First-principles data

compound	symmetry	case	method	result
hexagonal Ru5Pt3	#187	-	PET-OMAD-S (machine-learned potential)	E_form 0.02 eV/atom
tetragonal Co5Al4Ge	#123	+1% uniaxial strain along [001]	r2SCAN+SOC	density of states within about 0.2 eV of the Fermi energy 0.331 states/eV per atom; maximum spin magnetic moment on a single atom 0.745 μB; magnitude of the largest atomic orbital magnetic moment 0.016 μB